* Cs₃NaCd₄Te₆ [#22]: r2SCAN+rVV10 bulk modulus 17 GPa